Computed values

Within GGA-PBEsol, zinc replacing aluminum (Zn_Al) (site 1 of 3) in Ga2Al3As4Sb (R3m) (substituted fraction x = 1/12) is found to have a substitution energy of 0.73 eV.
Gold replacing copper (Au_Cu) in Cu3Pt (Pm-3m) (substituted fraction x = 1/24) was studied in GGA-PBE, where its substitution energy equals 0.28 eV.
Germanium replacing phosphorus (Ge_P) in LiPF6 (R-3) (1 in every 4, with +3% equibiaxial strain parallel to (0001) in the ordered crystal's frame) was studied in DFT-LDA (remark: doubtful: it includes the strain energy of another functional's geometry), where its substitution energy equals 4.58 eV.
B substituting for C (next to 6 Zr) in Zr3TiC4 (Pm-3m) (1 in 16) was studied in GGA-PBEsol, where its substitution energy equals 1.31 eV.
Hydrogen replacing oxygen (H_O) in Cu2O (Pn-3m) (substituted fraction x = 1/8) was studied in r²SCAN (remark: doubtful), where its substitution energy equals 3.29 eV.
Within r²SCAN+D3(BJ), B substituting for C (site 1 of 5) in SiC (P3m1) (1 in 20) (remark: doubtful: it includes the strain energy of another functional's geometry) is found to have a substitution energy of 2.45 eV.
Within MACE-MPA-0 (machine-learned potential), phosphorus replacing tellurium (P_Te) in TaMoSe3Te (P3m1) (substituted fraction x = 1/4) (remark: doubtful: it includes the strain energy of another functional's geometry) is found to have a substitution energy of -0.17 eV.
Within DFT-LDA, chlorine replacing sulfur (Cl_S) in IrSbS (Pmn2_1) (substituted fraction x = 1/8) is found to have a substitution energy of 1.43 eV.